First-principles data

According to RPBE on rescaled r2SCAN geometries, (100) cleavage with O occupying interstitial sites on the fracture plane in TiN in Fm-3m (areal density of O 2.79 per nm² (1 every 4 planar primitive cells), neutral cell, cut across a 2.12 Å interlayer gap, mixed Ti/N termination on each face) (remark: not checked against measurements) has a W_sep(with O) − W_sep(pure) per O atom for rigid cleavage of -2.30 eV, a σ_max of the rigid traction–separation curve (estimated at the r²SCAN peak position) of 13.6 GPa and a relative change in peak traction compared with the pure crystal, estimated at the r2SCAN peak opening of -49.7 %.
According to PBEsol on rescaled r2SCAN geometries, (111) cleavage with O occupying interstitial sites on the fracture plane in CoSi₂ in Fm-3m (fluorite-type structure, 2.05 O per nm² (1 per 4 primitive surface cells), charge-neutral cell, cleaved between atomic planes 1.53 Å apart, Si-terminated on both sides) (remark: not checked against measurements) has a W_sep(with O) − W_sep(pure) per O atom for rigid cleavage of 0.06 eV, a σ_max of the rigid traction–separation curve (estimated at the r²SCAN peak position) of 29.3 GPa and a relative change in peak traction compared with the pure crystal, estimated at the r2SCAN peak opening of 0.6 %.